DFT results

tetragonal ZnGa2SiAs4 (space group I-42m)
functional: r²SCANh, of the electrons alone, at long wavelengths
double refraction: 0.014
refractive index: 3.235

cubic trifluorosulfonium tetrafluoroborate (space group I23)
functional: r²SCAN+rVV10
bulk elastic modulus: 5 GPa

monoclinic Hg3Cd5As4Br4 (space group P2/m)
functional: r²SCAN+rVV10, averaged at 300 K
average hole effective mass: 0.44 m_e

triclinic V7SbO20 (space group P1)
functional: r²SCAN+rVV10
atomic volume: 13 A^3/atom